We ran DFT-HSE06 on near-interface oxygen vacancy in a-HfO2/a-Al2O3 (5.0 angstroms inside the Al2O3 (amorphous) from interface 1) (remark: one site in one model; a metastable level; includes a wider rearrangement of the stack; a lower state of another sort isn't counted; an unsure charge correction; a lower structure may be missing; this method missed its lab check) and found that its thermodynamic transition level ε(+2/+1) relative to the valence band maximum of amorphous HfO2 is 3.84 eV.
We ran HSE06 on r2SCAN geometries on an O atom (neighbours Ga at 2.01 Å (which has 5 O), Ga at 2.07 Å (4 O), Ga at 2.11 Å (3 O), In at 2.17 Å (6 O); 2.64 Å from the defect) at an O vacancy holding one H (charge 0; as H on metal; the missing O was bonded to 3 Ga; nearest metals Ga at 1.6 Å, Ga at 1.9 Å, Ga at 2.3 Å, In at 3.3 Å and In at 3.7 Å) in amorphous In-Ga oxide (In:Ga = 1:2) (remark: a learned potential made the glass; it may ionize in a larger cell; this form is never the stable one in HSE06) and found that its s-channel spin population in the atom's projector augmented-wave sphere is 0.016 electrons and its p spin population ρp inside the atom's PAW sphere is 0.092 electrons.
When SiH3(NMe2) adsorbed on fluorinated anatase TiO2(001), with 4.7 terminal F per nm² (intact molecule, surface coverage 0.78 nm^-2) is calculated with r2SCAN+rVV10 (remark: the real surface's reconstruction is left out), the min. d(N–Ti), adsorbate N to surface Ti is 2.16 Å, the min. d(H–Ti), adsorbate H to surface Ti is 1.88 Å, the min. d(Si–O), adsorbate Si to surface O is 1.70 Å, the largest Si-H bond length change upon adsorption is 0.223 Å, the largest Si-N bond length change upon adsorption is 0.179 Å and the largest C-N bond length change upon adsorption is 0.029 Å.
We ran transition-state theory on HSE06-D3(BJ)//r2SCAN+rVV10 with a ωB97M-V cluster correction on the etch step (*O)(*Si)(*SiH)SiH + HCl(g) → (*O)(*SiH)SiHCl + *SiH (HCl breaking the Si-Si back bond; O inserted in one of its back bonds) on dimerized Si(100)-(2×1) with one terminal Si-H bond per dimer atom (1.18 nm² surface cell) (remark: r2SCAN+rVV10 missed its lab check on barriers) and found that its log₁₀[k(25 °C)/s⁻¹] for reaction from the adsorbed complex is -15.8, its log₁₀[k(250 °C)/s⁻¹] for reaction from the adsorbed complex is -3.8 and its log₁₀[k(600 °C)/s⁻¹] for reaction from the adsorbed complex is 2.6.
We ran r2SCAN ΔSCF on r2SCAN+rVV10 geometries on a C atom (in C2H6In; bonded to 3 H and In; one of 2 alike) of the adsorbed product of the step O-H* + InMe3 → O-InMe2* + CH4 on Si0.5Ge0.5(100) passivated with OH on the Si end and H on the Ge end of every dimer, switching sides from one dimer to the next in the row (adsorbed at an areal density of 0.82/nm²) (remark: not checked against measurements; one random arrangement of the alloy; the product may have lower forms) and found that its EB(C 1s) − EB(C 1s, C bonded to 3 H and In in gas-phase InMe3) is -0.82 eV, its initial-state component of the C 1s core-level shift (CLS) with respect to C bonded to 3 H and In in the free InMe3 molecule is 0.56 eV and its ΔEFS(C 1s) relative to C bonded to 3 H and In in gaseous InMe3 is -1.38 eV.
We ran rev-vdW-DF2 on N2H4* → NH2NH* + H* on Mo(110) precovered with 1.7 C6H6/nm² (surface cell area 1.75 nm²) (remark: this method missed its lab check on clean surfaces' barriers; the clean surface's cell may differ in width) and found that its transition-state energy relative to that on the clean surface, both referenced to the gas phase is 0.26 eV.
When an O atom (bonded to 3 In and 1 Zn; 2.87 Å from the defect) at an O vacancy (charge 0; the missing O was bonded to 2 Ga and 1 Zn; nearest metals Ga at 1.3 Å, Zn at 1.9 Å, Ga at 2.7 Å, Zn at 2.8 Å and In at 3.4 Å) in non-crystalline In–Ga–Zn oxide with [In]:[Ga]:[Zn] = 2:1:2 is calculated with DFT-r2SCAN (remark: such values missed their lab check; a learned potential made the glass; includes a lasting rearrangement of the glass; the sign means little, as η is near 1), the oxygen-17 quadrupolar coupling C_Q is 1.97 MHz and the quadrupolar asymmetry parameter ηQ is 0.92.
When Lu on Hf's site next to Zr on Hf's site in monoclinic HfO2 (space group P21/c) (charge -1, atom: Zr with 7 O at 2.00 to 2.28 Å, part of the defect) is calculated with HSE06 ΔSCF on r2SCAN geometries (remark: such values missed their lab check, which had only other elements), the Zr 3d core-level binding energy shift relative to substitutional Zr on the Hf site in charge state 0 is -0.32 eV.
We ran binary-encounter-Bethe (BEB) theory on G0W0 levels//ωB97X-D3(BJ) on gaseous Au(OH) (name: hydroxogold) (remark: not checked against measurements) and found that its maximum of the total ionization cross section σ_ion(E) for electron collisions is 9.12 Å² and its E(σ_max) for electron-impact ionization is 81 eV.
We ran DFT-r2SCAN on an O atom (neighbours Ga at 1.83 Å (which has 4 O), In at 2.07 Å (6 O), In at 2.19 Å (5 O)) in amorphous In-Ga-Zn oxide (In:Ga:Zn = 2:3:1) (defect-free, quenched sample 6) (remark: not checked against measurements; a learned potential made the glass) and found that its initial-state contribution to the O 1s binding energy shift from the average over O atoms in the defect-free film is 0.02 eV.
We ran PBE0-D3(BJ)//ωB97X-D3(BJ) on the gas-phase protolysis Ti(N(CH3)2)3Cp + CH3OH → Ti(N(CH3)2)2(CH3O)Cp + HN(CH3)2 (remark: the same calculation in ωB97M-V missed its lab check on transition metals' reaction enthalpies) and found that its enthalpy of reaction at 298 K is -66.2 kJ mol⁻¹.
We ran PW6B95-D3(BJ)//ωB97X-D3(BJ) on the gas-phase abstraction Cu(hfac)(cod) + OH → Cu(cyclo[CH2CH2CHCHCH2CHCHCH])(hfac) + H2O (cod: 1,5-cyclooctadiene, hfac: hexafluoroacetylacetonate) (remark: the same calculation in ωB97M-V missed its lab check on transition metals' reaction enthalpies) and found that its enthalpy of reaction at 298 K is -136.8 kJ mol⁻¹.
When the complex formed by Li on the Zn site and N on the Se site in zinc-blende ZnSe (charge -1, C3v symmetry, local vibrational mode: the 3rd highest of 3, degenerate) is calculated with DFT-r2SCAN (remark: the cell may be too small), the vibrational frequency in the harmonic approximation is 326 cm⁻¹, the harmonic frequency calculated in the 64-atom host supercell with one k-point is 317 cm⁻¹ and the harmonic vibrational wavenumber after ⁷Li → ⁶Li substitution of the defect Li atom is 351 cm⁻¹.
We ran RPBE//rev-vdW-DF2 on N2H4* → NH2NH* + H* on Ru(0001) precovered with 9.8 CO/nm² (surface cell area 1.02 nm²) (remark: any barrier to entering the layer is left out) and found that its TS energy vs. gas-phase reactant is 0.45 eV.
We ran HISS on an unsaturated Ge bond with Ge_2Si back-bonds near the SiO2/Si0.25Ge0.75(001) interface, Si0.25Ge0.75 being strain-free (0.5 Å into the Si0.25Ge0.75 from interface 2, total charge 0, reaction: Ge-H + HF → Ge-F + H2) (remark: one path at one site in one model; not checked against measurements) and found that its reactant-state energy measured from the neutral passivated site and a gas-phase HF molecule at infinite separation is -0.04 eV, its E(TS) w.r.t. isolated passivated site (q = 0) + gas-phase HF is 1.80 eV and its ΔE of reaction, isolated reactants to isolated products is -0.11 eV.
When Na on the Nb site in Nb4N3 (space group I4/mmm, tetragonal) (most stable of the symmetry-inequivalent sites, chemical-potential limits from the pure elements or the onset of spontaneous vacancies, other compounds neglected) is calculated with PBEsol on r2SCAN geometries (remark: not checked against measurements), the solution energy of Na under Nb-rich conditions, relative to bulk Na is 1.81 eV and the solution energy of Na under N-rich conditions, relative to bulk Na is -0.23 eV.